Calculated properties

HSE06 predicts that AgAlGeO4 [I-4] has a calculated band gap of 3.46 eV.
r2SCAN gives LaPd4Cu2Al [R-3m] a calculated band gap of 0.00 eV.
HSE06 predicts that PbAlSbO<sub>6</sub> [P-31c] has a calculated band gap of 1.93 eV.
HSE06 predicts that Ba<sub>2</sub>PbYCu<sub>3</sub>O<sub>7</sub> [Cm] has a calculated band gap of 2.06 eV.
HSE06 predicts that MgPo [F-43m] has a calculated band gap of 1.88 eV.
r2SCAN predicts that Hf<sub>2</sub>CoRhBi<sub>2</sub> [Pm] has a calculated band gap of 0.81 eV.
HSE06 predicts that Sb<sub>2</sub>OF<sub>8</sub> [C2/m] has a calculated band gap of 4.30 eV.
HSE06 predicts that Cu2CrS4 [Imma] has a calculated band gap of 0.00 eV.